Ga4Al2PSb5 in P3m1 | r²SCAN | mass density: 4.875 g cm⁻³ | average nearest-neighbor distance: 2.583 Å | cell length a: 4.274 Å | c: 20.94 Å | ⟨d⟩ from the P site to its 4 NNs: 2.506 Å